formula & space group & theory & result \\
\hline
RbCd₂Cl₅ & Cmcm & r²SCAN+rVV10 shifted to the HSE06 gap & refractive index in the long-wavelength limit 1.79; electronic contribution to the dielectric constant 3.21; n(589 nm) 1.83; optical anisotropy Δn in the long-wavelength limit 0.024; birefringence Δn at 589 nm 0.027; constringence 35 \\
PbGa₂O₅ & Cmcm & r²SCAN shifted to the HSE06 gap & refractive index in the long-wavelength limit 2.07; electronic contribution to the dielectric constant 4.28; n(589 nm) 2.17; optical anisotropy Δn in the long-wavelength limit 0.175; birefringence Δn at 589 nm 0.222; energy at which direct absorption first reaches 1 per micrometre 2.87 eV \\
AuSnSbTe₃ & P2₁/m & r²SCAN+rVV10 shifted to the HSE06 gap & refractive index in the long-wavelength limit 5.26; electronic contribution to the dielectric constant 27.7; n(589 nm) 4.71; optical anisotropy Δn in the long-wavelength limit 1.301; birefringence Δn at 589 nm 1.240; energy at which direct absorption first reaches 1 per micrometre 0.89 eV \\
CsRbCuBr₄ & P2₁/m & r²SCAN+rVV10 shifted to the HSE06 gap & refractive index in the long-wavelength limit 1.88; electronic contribution to the dielectric constant 3.53; n(589 nm) 1.84; optical anisotropy Δn in the long-wavelength limit 0.270; birefringence Δn at 589 nm 0.613; energy at which direct absorption first reaches 1 per micrometre 1.64 eV \\
NaCaMgCrSi₄O₁₂ & C2 & r²SCAN+U shifted to the HSE06 gap & refractive index in the long-wavelength limit 1.68; electronic contribution to the dielectric constant 2.83; n(589 nm) 1.70; optical anisotropy Δn in the long-wavelength limit 0.031; birefringence Δn at 589 nm 0.033; constringence 64 \\
Rb₂F₃ & Cmc2₁ & r²SCAN shifted to the HSE06 gap & refractive index in the long-wavelength limit 1.66; electronic contribution to the dielectric constant 2.74; n(589 nm) 1.97; optical anisotropy Δn in the long-wavelength limit 0.595; birefringence Δn at 589 nm 1.291; energy at which direct absorption first reaches 1 per micrometre 2.44 eV \\
CsRbTeF₆ & P3 & r²SCAN shifted to the HSE06 gap & refractive index in the long-wavelength limit 1.58; electronic contribution to the dielectric constant 2.50; n(589 nm) 1.60; optical anisotropy Δn in the long-wavelength limit 0.064; birefringence Δn at 589 nm 0.070; constringence 46 \\
C₁₃H₇Cl₃O₂ & P-1 & r²SCAN+rVV10 shifted to the HSE06 gap & refractive index in the long-wavelength limit 1.81; electronic contribution to the dielectric constant 3.26; n(589 nm) 1.86; optical anisotropy Δn in the long-wavelength limit 0.283; birefringence Δn at 589 nm 0.327; constringence 21 \\
C26H36Cd2N2S6 & P-1 & r²SCAN+rVV10 shifted to the HSE06 gap & refractive index in the long-wavelength limit 1.84; electronic contribution to the dielectric constant 3.39; n(589 nm) 1.91; optical anisotropy Δn in the long-wavelength limit 0.227; birefringence Δn at 589 nm 0.277; constringence 15 \\
Na₂Tl₃GaBr₆ & C2/m & r²SCAN+rVV10 shifted to the HSE06 gap & refractive index in the long-wavelength limit 2.12; electronic contribution to the dielectric constant 4.48; n(589 nm) 2.24; optical anisotropy Δn in the long-wavelength limit 0.043; birefringence Δn at 589 nm 0.052; energy at which direct absorption first reaches 1 per micrometre 2.75 eV \\
Li₂AgIBr₂ & Cmc2₁ & r²SCAN+rVV10 shifted to the HSE06 gap & refractive index in the long-wavelength limit 1.84; electronic contribution to the dielectric constant 3.39; n(589 nm) 1.89; optical anisotropy Δn in the long-wavelength limit 0.024; birefringence Δn at 589 nm 0.030; constringence 27 \\
CsNa₂TaO₄ & I-42m & r²SCAN shifted to the HSE06 gap & refractive index in the long-wavelength limit 1.70; electronic contribution to the dielectric constant 2.90; n(589 nm) 1.73; optical anisotropy Δn in the long-wavelength limit 0.011; birefringence Δn at 589 nm 0.012; constringence 45 \\